| Compound | Space group | Case | Method | Remark | Result |
|---|---|---|---|---|---|
| C1 Mo6 N7 Nb2 | P3m1, #156 | P_{N} defect (site 6 of 7), 14.3% P doping | r2SCAN | - | lattice parameter a 2.914 Å; c lattice constant 23.44 Å; mean dopant-site bond length (CN = 6) 2.468 Å; change in average atomic volume 5.132 % |
| Mg5Ni | P-62m | Sn substituting for Mg (next to 10 Mg and 2 Ni), 1 in 30 | PBEsol | doubtful | ΔE_sub -0.7 eV |
| YbAgBi | P63mc | In substituting for Bi, 1 in 12 | HSE06 | doubtful: it includes the strain energy of another functional's geometry | ΔE_sub 1.1 eV |
| VW7 | P4/mmm | neutral H interstitial, 32-atom cell, V-rich | r2SCAN+SOC | doubtful: it includes the strain energy of another functional's geometry | E_f 0.5 eV |